According to r2SCAN-D4//ωB97X-D3(BJ), the gas-phase dissociation ZrCp(NMe2)2 → Zr(NMe2)2 + Cp (remark: not checked against measurements; a ground state's spin is unsure) has a bond dissociation energy at 0 K of 4.26 eV.
At the ωB97M(2)//PBE0-D3(BJ) level, the gas-phase reaction SbCl2(NEt2) → SbCl2 + NEt2 (remark: not checked against measurements) shows an enthalpy of bond dissociation at 298 K of 242.5 kJ mol⁻¹.